First-principles data

PET-OMAD-S (machine-learned potential) run on 4H-SiC (space group P63mc), started as P63mc (form 1) finished: total energy with respect to the R3m structure = 0.27 meV/atom